Computed values

Within DFT (r2SCAN), an O atom (bonded to 2 In, 1 Ga and 1 Zn; 3.11 Å from the defect) at an O vacancy holding two H (charge 0; as two H on metals; the missing O was bonded to 2 In, 1 Ga and 1 Zn; nearest metals Ga at 2.1 Å, In at 2.2 Å, Zn at 2.3 Å, In at 2.5 Å and Zn at 3.2 Å) in amorphous InGaZnO4 (remark: such values missed their lab check; a learned potential made the glass; the sign means little, as η is near 1) is found to have a quadrupole coupling C_Q of ¹⁷O of 2.21 MHz and a field-gradient asymmetry η of 0.92.